Simulation summary

intermediate in aqueous HF cleavage of the Zr-N bond of ZrF<sub>3</sub>-NH<sub>2</sub>, a cluster model of an oxidised Zr nitride surface, 3 further explicit waters, etchant at 1 mol/L, a path on which the metal first binds the new group; at this point: with the bond whole and a new group other than water on the metal
functional: B3LYP-D4/C-PCM
Zr–N distance to the leaving group: 2.380 angstrom
length of the new Zr-O bond: 2.244 angstrom
angle between the newly bound group and the leaving group at the reaction center: 83 °